With r2SCAN+rVV10, we obtain for Ba2TiS4 (space group Pnma, orthorhombic) a magnetic moment per atom of 0.00 μB per atom.